{"compound": "a 6-atom Ni cluster on α-cristobalite SiO2(101) with 2.4 OSiMe3 and 2.4 OH per nm²", "system": "lowest heaped or upright form", "method": "r2SCAN+rVV10", "remark": "may include a change of the surface itself; an atom lies within the surface", "r_min(Ni-Ni) within the cluster [Å]": 2.25, "shortest distance to a surface H atom [Å]": 1.74, "net Bader charge of the cluster [e]": 0.31, "net spin magnetization of the cluster by Hirshfeld partitioning [μB]": 4.1, "E_adh (vs. isolated cluster at its as-adsorbed geometry, positive if bound) [eV]": 2.20}
{"compound": "Ni_5 on unpassivated Si(100) p(2×2) (buckled-dimer reconstruction)", "system": "lowest in energy among the flat-lying isomers", "method": "r2SCAN+rVV10", "remark": "may include a change of the surface itself; an atom lies within the surface; the lowest form lies wholly beneath the top layer; the flat form isn't level", "r_min(Ni-Ni) within the cluster [Å]": 2.44, "shortest distance to a surface Si atom [Å]": 2.23, "net Bader charge of the cluster [e]": -1.83, "net spin magnetization of the cluster by Hirshfeld partitioning [μB]": 0.0, "E_adh (vs. isolated cluster at its as-adsorbed geometry, positive if bound) [eV]": 17.26}